Computed values

crystal	space group	system	functional	remark	result
diamond cubic Si	Fd-3m	Ta on Si's site, net spin 1 μB at charge 0 and 2 μB at charge -1	DD-r²SCAN + one-dimensional multiphonon theory with HSE06 coupling	other routes probably dominate; such values missed their lab check badly, and real capture can be far faster	direct NMP electron capture cross section, 300 K, charge state 0 8.5e-24 cm²
monoclinic HfO2	P21/c	Au on Hf's site, net spin 1 μB at charge 0 and 0 μB at charge -1	HISS + one-dimensional multiphonon theory with HSE06 coupling	one charge is never the lowest (negative U); the host also self-traps holes; from an extrapolated curve; such values missed their lab check badly, and real capture can be far faster	hole-capture cross section of the -1 charge state at room temperature, direct multiphonon process 1e-14 cm²
beta-Si3N4	P63/m	As on Si's site, net spin 1 μB at charge 0 and 0 μB at charge -1, in a metastable form at charge -1	DD-r²SCAN + one-dimensional multiphonon theory with HSE06 coupling	one charge is never the lowest (negative U); one vibration describes it poorly; depends on where the coupling is taken; such values missed their lab check badly, and real capture can be far faster	direct NMP electron capture cross section, 300 K, charge state 0 4.8e-19 cm²
alpha-Al2O3	R-3c	Rh on Al's site, net spin 0 μB at charge 0 and 1 μB at charge -1	r²SCAN + one-dimensional multiphonon theory with HSE06 coupling	from an extrapolated curve; such values missed their lab check badly, and real capture can be far faster	direct NMP electron capture cross section, 300 K, charge state 0 1.5e-16 cm²
zinc-blende GaP	F-43m	Ru on Ga's site, net spin 1 μB at charge 0 and 2 μB at charge -1	HSE06 + one-dimensional multiphonon theory	the spin is unsure; from an extrapolated curve; other routes probably dominate; such values missed their lab check badly, and real capture can be far faster	direct NMP electron capture cross section, 300 K, charge state 0 6.3e-23 cm²; direct NMP electron capture cross section, 450 K, charge state 0 2.8e-21 cm²; electron trapping coefficient at room temperature via direct multiphonon emission, trap charge state 0 prior to capture 1.2e-15 cm³/s; activation energy of the electron capture cross-section near 300 K, charge state 0 0.24 eV
wurtzite GaN	P63mc	Cd on Ga's site next to a vacancy of N, net spin 1 μB at charge +1 and 0 μB at charge 0	HSE06 + one-dimensional multiphonon theory	one charge is never the lowest (negative U); other routes probably dominate; such values missed their lab check badly, and real capture can be far faster	direct NMP electron capture cross section, 300 K, charge state +1 3.4e-22 cm²; direct NMP electron capture cross section, 150 K, charge state +1 2.6e-24 cm²; direct NMP electron capture cross section, 450 K, charge state +1 1.6e-20 cm²; electron trapping coefficient at room temperature via direct multiphonon emission, trap charge state +1 prior to capture 8.8e-15 cm³/s; activation energy of the electron capture cross-section near 300 K, charge state +1 0.23 eV
monoclinic zirconium dioxide	-	zirconium-site chromium (Cr_Zr), net spin 0 μB at charge +2 and 1 μB at charge +1	r²SCAN + one-dimensional multiphonon theory with HSE06 coupling	the same atoms are lower as another defect; the spin is unsure; a lower electronic state was found; the host also self-traps holes; such values missed their lab check badly, and real capture can be far faster	hole-capture cross section of the +1 charge state at room temperature, direct multiphonon process 2.6e-20 cm²
c-indium(III) oxide	-	indium-site copper (Cu_In), on the In site with 6 O neighbours at a mean 2.18 Å, net spin 2 μB at charge 0 and 1 μB at charge -1, in a metastable form at charge -1	DD-r²SCAN + one-dimensional multiphonon theory with HSE06 coupling	from an extrapolated curve; such values missed their lab check badly, and real capture can be far faster	direct NMP electron capture cross section, 300 K, charge state 0 5.7e-16 cm²
4H-silicon carbide	-	silicon-site osmium (Os_Si), on the hexagonal site of Si, net spin 0 μB at charge 0 and 1 μB at charge -1	HISS + one-dimensional multiphonon theory with HSE06 coupling	such values missed their lab check badly, and real capture can be far faster	direct NMP electron capture cross section, 300 K, charge state 0 4.9e-15 cm²
IGZO	P2/m	oxygen-site selenium (Se_O), with its cations ordered, on the O site with 1 Ga + 3 In neighbours at a mean 2.15 Å, net spin 1 μB at charge +3 and 0 μB at charge +2, in a metastable form at charge +2	HSE06 + one-dimensional multiphonon theory	it has rearranged away from the named sites; one charge is never the lowest (negative U); an unsure charge correction; one vibration describes it poorly; the repulsion is overstated; depends on where the coupling is taken; such values missed their lab check badly, and real capture can be far faster	hole-capture cross section of the +2 charge state at room temperature, direct multiphonon process 5.3e-24 cm²; hole-capture cross section of the +2 charge state at 450 K, direct multiphonon process 6.4e-23 cm²; direct multiphonon rate coefficient for hole capture at room temperature into the defect with initial charge q = +2 4.3e-17 cm³/s; Ea(σp) near 300 K, q = +2 before capture 0.17 eV
α-quartz SiO2	P3221	Zn on Si's site, net spin 0 μB at charge 0 and 1 μB at charge -1	r²SCAN + one-dimensional multiphonon theory with HSE06 coupling	the spin is unsure; a lower electronic state was found; one vibration describes it poorly; from an extrapolated curve; near or past the s-wave limit, so it only shows fast capture; such values missed their lab check badly, and real capture can be far faster	direct NMP electron capture cross section, 300 K, charge state 0 7.7e-14 cm²
ZnO	-	K-for-Zn substitution, total magnetization (μB): 1 for q = 0, 0 for q = -1	HISS + one-dimensional multiphonon theory with HSE06 coupling	such values missed their lab check badly, and real capture can be far faster	direct NMP electron capture cross section, 300 K, charge state 0 2.2e-21 cm²